Calculated properties

compound & symmetry & system & method & mean isomer shift against Ir metal [mm/s] \\
\hline
LaIr6Sn4 intermetallic & P-6m2 & Mössbauer hyperfine parameters of 193Ir & r2SCAN meta-GGA & -1.37 \\
Ta2FeCoIr2Zn2 & P-4m2 & 193Ir Mössbauer spectrum & r2SCAN meta-GGA & 1.13 \\
CaBe2Ge2-type HoIr2Si2 & - & Mössbauer hyperfine parameters of 193Ir & r2SCAN meta-GGA & 0.75 \\
Mn3Ir5 intermetallic & Cmmm & Mössbauer hyperfine parameters of 193Ir & r2SCAN meta-GGA & 0.59 \\
BaIrO3 & C2/c & 193Ir Mössbauer spectrum & r2SCAN meta-GGA & -1.30 \\
lanthanum iridium gold antimonide (La2Ir4AuSb3) & P-4m2 & Mössbauer hyperfine parameters of 193Ir & r2SCAN meta-GGA & -0.70 \\
Ca2Ir2InGa3 intermetallic & Cm & Mössbauer hyperfine parameters of 193Ir & r2SCAN meta-GGA & 0.70 \\
La3Ir2Zn intermetallic & Pnma & Mössbauer hyperfine parameters of 193Ir & r2SCAN meta-GGA & 2.30 \\
Mn2FeIr9 & P4/mmm & 193Ir Mössbauer spectrum & r2SCAN meta-GGA & 0.42 \\
Y2ScIr2 & C2/m & 193Ir Mössbauer spectrum & r2SCAN meta-GGA & 2.29 \\
Ti4NbIr3 intermetallic & Pmmm & Mössbauer hyperfine parameters of 193Ir & r2SCAN meta-GGA & 1.37 \\
NiIr2Pt intermetallic & P4mm & Mössbauer hyperfine parameters of 193Ir & r2SCAN meta-GGA & 0.13 \\
Sr2Ir5Zn12 intermetallic & R-3m & Mössbauer hyperfine parameters of 193Ir & r2SCAN meta-GGA & -0.31 \\
RhIr5 intermetallic & P4/mmm & Mössbauer hyperfine parameters of 193Ir & r2SCAN meta-GGA & 0.14 \\
radium yttrium iridium oxide (Ra4YIr3O12) & R-3m & Mössbauer hyperfine parameters of 193Ir & r2SCAN meta-GGA & -0.61 \\
CoIr3 intermetallic & Pmm2 & Mössbauer hyperfine parameters of 193Ir & r2SCAN meta-GGA & 0.30 \\
TiNb2Ir5 & Pbam & 193Ir Mössbauer spectrum & r2SCAN meta-GGA & 0.78 \\
VMo4Ir5 & P4/mmm & 193Ir Mössbauer spectrum & r2SCAN meta-GGA & 1.08 \\
La2Ir3In5 & Cmc21 & 193Ir Mössbauer spectrum & r2SCAN meta-GGA & 0.38 \\
cerium iridium silicide (CeIr2Si) & I41/amd & Mössbauer hyperfine parameters of 193Ir & r2SCAN meta-GGA & 1.07 \\
NiRu2Ir3 intermetallic & C2/m & Mössbauer hyperfine parameters of 193Ir & r2SCAN meta-GGA & 0.66 \\
Mg2NiIr3Sn4 & P-4m2 & 193Ir Mössbauer spectrum & r2SCAN meta-GGA & -0.02 \\
Sr3Ir4Zn2 & C2/m & 193Ir Mössbauer spectrum & r2SCAN meta-GGA & 1.42 \\